Simulation summary

At the DFT-PBEsol level, Ga on the Ni site (11-fold site) in dinickel germanide (P6_3/mmc) (site fraction 1/24) shows a substitutional energy of 1.4 eV.

According to r2SCAN+D3(BJ), Bi on the Re site in ReWNb2Se8 (Pmm2) (site fraction 1/4) has a substitutional energy of 0.8 eV.

According to SevenNet-0 (machine-learned potential), Pd substituting for Al (12-fold site) in Fe5Al8 (I-43m) (1 in 16) has a substitutional energy of -0.6 eV.

At the DFT-r2SCAN level, Pt on the Pd site in PdMg2O4 (Cmmm) (site fraction 1/4) shows a substitutional energy of -0.3 eV.

According to DFT-PBEsol, Li substituting for Pt in Pt2Al3 (P-3m1) (1 in 12) has a substitutional energy of 2.3 eV.

According to DFT-r2SCAN, Zn on the Pt site in PdPt2Ti2 (P4/mbm) (site fraction 1/12) has a substitutional energy of 1.4 eV.

According to DFT-r2SCAN, Sb on the Zn site in Sr-hardystonite (strontium zinc silicate) (site fraction 1/4) (remark: doubtful: two programs disagree under PBEsol) has a substitutional energy of 4.5 eV.

According to DFT-PBEsol, Ta on the Mo site in γ-molybdenum monocarbide (P-6m2) (site fraction 1/18) has a substitutional energy of -0.1 eV.